Computed values

INT2 for Ga–P cleavage by HF in the GaP cluster model Ga(OH)2(H2O)-PH2 in aqueous solution, 1 further explicit water, etchant at 1 mol/L, a path on which the metal first binds the new group; at this point: with the bond whole and a new group other than water on the metal by B3LYP-D4/C-PCM -> ∠(new bond, bond to LG) 86 degrees